Q: What does PBEsol give for Zn₃CaO₄ (P4̄3m)?
A: The reciprocal of the direction-averaged inverse hole effective mass is 0.885 m_e, the modulus of rigidity (Hill average) is 27.90 GPa, the E_VRH is 77.93 GPa, the c11 is 147.0 GPa and the c12 is 115.2 GPa.

Task: estimate the PBE result for SnSiO₃ (R3̄).
Answer: reciprocal of the direction-averaged inverse hole effective mass 0.445 m_e

Q: What does PBE give for Al₂GaPAs₂ (I4̄m2)?
A: The reciprocal of the direction-averaged inverse hole effective mass is 0.207 m_e.

Task: estimate the PBE result for BaCO3 (R3m).
Answer: reciprocal of the direction-averaged inverse hole effective mass 2.507 m_e

Q: What does r2SCAN give for Mg₂SrN₂ (P3̄m1)?
A: The reciprocal of the direction-averaged inverse hole effective mass is 0.548 m_e.

Q: What does r2SCAN give for beta-NaN₃ (uniaxial strain ε = +1% along [112̄0]) (remark: doubtful: the cell may not be fully relaxed)?
A: The reciprocal of the direction-averaged inverse hole effective mass is 2.205 m_e, the E_strained − E_unstrained is -0.047 meV per atom and the axial stress under uniaxial loading (tensile positive) is 0.254 GPa.

Q: What does SCAN give for NaCl?
A: The reciprocal of the direction-averaged inverse hole effective mass is 1.289 m_e.

Task: estimate the PBEsol result for Ga2AlN3 (I-4m2).
Answer: reciprocal of the direction-averaged inverse hole effective mass 0.464 m_e, modulus of rigidity (Hill average) 109.3 GPa, E_VRH 275.8 GPa, c11 374.9 GPa and c12 54.14 GPa

Q: What does GLLB-SC give for GaAgTe₂ (I4̄2d)?
A: The reciprocal of the direction-averaged inverse hole effective mass is 0.140 m_e.

Task: estimate the PBEsol result for CaAl2Se4 (I-4) (remark: doubtful).
Answer: reciprocal of the direction-averaged inverse hole effective mass 1.465 m_e

Q: What does r2SCAN give for PbHCl (P4/nmm) (lattice parameters set to PbFCl values) (remark: doubtful)?
A: The reciprocal of the direction-averaged inverse hole effective mass is 0.460 m_e.

Q: What does r2SCAN give for vacancy-ordered double perovskite SnCs₂Cl₆ (remark: doubtful)?
A: The reciprocal of the direction-averaged inverse hole effective mass is 1.880 m_e.

Q: What does PBEsol give for YGa₂N₃ (P3m1)?
A: The reciprocal of the direction-averaged inverse hole effective mass is 1.027 m_e.

Q: What does rev-vdW-DF2 give for zinc-blende ZnS (biaxial ε_∥ = +0.8%, (001) plane)?
A: The reciprocal of the direction-averaged inverse hole effective mass is 0.352 m_e, the E_strained − E_unstrained is 0.624 meV per atom and the average of the two in-plane principal stresses (tension taken as positive) is 0.674 GPa.
In the lab, unstrained ZnS (zincblende, F-43m) shows a hole mass of 0.59 m_e (300 K).

Q: What does PBE give for GaYN₂ (P4̄m2)?
A: The reciprocal of the direction-averaged inverse hole effective mass is 1.457 m_e, the modulus of rigidity (Hill average) is 35.26 GPa, the E_VRH is 96.72 GPa, the c11 is 210.0 GPa and the c12 is 60.18 GPa.

Q: What does LDA (VWN) give for cubic BAs (F-43m)?
A: The reciprocal of the direction-averaged inverse hole effective mass is 0.234 m_e.

Q: What does LDA give for GaSb (pressure: 1 GPa) (remark: doubtful: the gap is so narrow that the bands may be inverted)?
A: The reciprocal of the direction-averaged inverse hole effective mass is 0.041 m_e.
In experiments on GaSb (F-43m) at ambient pressure, the hole mass is 0.06 m_e (smallest effective mass).

Task: estimate the rev-vdW-DF2 result for BN (Fmm2) (pressure: 4 GPa).
Answer: reciprocal of the direction-averaged inverse hole effective mass 0.903 m_e

Task: estimate the optB88-vdW result for NaCl-type CaSe (pressure: 3 GPa).
Answer: reciprocal of the direction-averaged inverse hole effective mass 0.388 m_e

Task: estimate the GFN1-xTB (tight binding) result for wurtzite BP.
Answer: reciprocal of the direction-averaged inverse hole effective mass 0.293 m_e

Q: What does r2SCAN give for ceria (CeO₂) (Fm3̄m)?
A: The reciprocal of the direction-averaged inverse hole effective mass is 1.397 m_e.

Task: estimate the PBEsol+D3 result for LiPN2 (I-42d) (at 10 GPa).
Answer: reciprocal of the direction-averaged inverse hole effective mass 1.211 m_e

Task: estimate the LDA result for PbMg₃Se₄ (P4̄3m).
Answer: reciprocal of the direction-averaged inverse hole effective mass 0.663 m_e

Q: What does PBEsol give for Ca2ZnN2 (I4/mmm) (+1.6% biaxial strain in the (001) plane, other dimensions held)?
A: The reciprocal of the direction-averaged inverse hole effective mass is 0.772 m_e, the E_strained − E_unstrained is 4.357 meV per atom and the average of the two in-plane principal stresses (tension taken as positive) is 2.826 GPa.

Q: What does PBEsol give for Al₃NP₂ (Imm2) (remark: doubtful: the gap is so narrow that the bands may be inverted)?
A: The reciprocal of the direction-averaged inverse hole effective mass is 0.499 m_e.

Q: What does PBE give for K3AgCl4 (Pm-3m) (remark: doubtful)?
A: The reciprocal of the direction-averaged inverse hole effective mass is 1.068 m_e.

Task: estimate the PBEsol result for AlInScN₃ (P3m1).
Answer: reciprocal of the direction-averaged inverse hole effective mass 0.684 m_e, modulus of rigidity (Hill average) 127.2 GPa, E_VRH 318.4 GPa, c11 405.1 GPa and c12 134.3 GPa

Q: What does LDA give for Al₂CdS₄ (Fd3̄m) (lattice parameters set to ZnAl₂S₄ values)?
A: The reciprocal of the direction-averaged inverse hole effective mass is 0.596 m_e.

Task: estimate the PBEsol result for β-Li₃Sb.
Answer: reciprocal of the direction-averaged inverse hole effective mass 0.278 m_e

Q: What does LDA give for InAl2PAs2 (I-4m2)?
A: The reciprocal of the direction-averaged inverse hole effective mass is 0.196 m_e.

Task: estimate the PBE result for AlIn₂N₃ (I4̄m2).
Answer: reciprocal of the direction-averaged inverse hole effective mass 0.204 m_e

Q: What does PBE give for beta-cristobalite-type GeO2 (I-42d) (remark: doubtful)?
A: The reciprocal of the direction-averaged inverse hole effective mass is 5.682 m_e.